Calculated properties

| formula | symmetry | theory | formation energy from the elements [eV atom⁻¹] |
|---|---|---|---|
| CaUF6 | P-6 | r2SCAN | -4.1 |
| K2PtAt6 | I4/mmm | r2SCAN+rVV10 | -0.7 |
| MoB2O6 | Pmn21 | r2SCAN+U | -2.3 |
| sulvanite-type copper tantalum sulfide | - | r2SCANh | -0.8 |
| Tl2PdBr5Cl | I4 | r2SCAN+rVV10 | -0.7 |
| K2Ge2O5 (potassium digermanate) | R3 | r2SCAN | -1.8 |
| RbMnF4 | P4/mbm | PBE | -2.6 |
| Mn3NiPt2Sb3 | Imm2 | r2SCAN | -0.5 |